* Ga$_{2}$ScB$_{3}$P$_{6}$ (space group P3m1), with the lattice vectors of Ga$_{2}$AlB$_{3}$P$_{6}$: vdW-DF-C09 density of electronic states g(E) within roughly 0.4 eV on either side of the Fermi level 0.341 states/eV per atom